Calculated properties

Y2PbTiO6 (space group R32)
functional: PBEsol
mean electron effective mass: 2.35 electron masses

CdZnSSe (space group P3m1)
functional: PBE
mean electron effective mass: 0.10 electron masses

rutile SnO2 (space group P42/mnm), at 8 GPa
functional: PBE
mean electron effective mass: 0.15 electron masses
measured: SnO2 (P42/mnm) at ambient pressure: electron mass = 0.3 m_e (density-of-states)

Pb2TiSnO6 (space group I4/m)
functional: PBEsol
mean electron effective mass: 0.33 electron masses

beta-SnS (space group Cmcm), ε = +2.4% along [001], all other strain components zero
functional: rev-vdW-DF2
mean electron effective mass: 0.21 electron masses
measured: unstrained SnS (Pnma): electron mass = 0.45 m_e (density-of-states, approximate)

Ge2Bi2SeTe4 (space group Cm)
functional: PBEsol
remark: doubtful: the gap is so narrow that the bands may be inverted
mean electron effective mass: 0.15 electron masses

HfSi2O6 (space group C222)
functional: PBE
mean electron effective mass: 0.58 electron masses

In3Al2GaSe4Te2, freestanding sheet
functional: PBE+D4
mean electron effective mass: 0.21 electron masses